[rev-vdW-DF2] α-cristobalite SiO2(101) with a single-silanol density of 4.9 nm⁻², band of the O-H stretch of weakly hydrogen-bonded OH bonded to Si (the higher in wavenumber of 2 such; 2 modes per cell) at the reacting site before the step O-H* + Si(nPr)Cl3 → O-SiCl3* + C3H8, A_cell = 1.6 nm²: mean internuclear distance r of the bonds taking part in the stretch = 0.976 angstrom